DFT results

Ba4IrO6 [R-3c] by DFT (r2SCAN) => formation energy -2.38 eV atom⁻¹
La7Cu16NiO32 [P1] by r2SCANh => formation energy -1.71 eV atom⁻¹
LaPdIn2 [Cmcm] by DFT (LDA) => formation energy -0.72 eV atom⁻¹
InMo4O6 [P4/mbm] by hybrid DFT (HSE06) => formation energy -1.54 eV atom⁻¹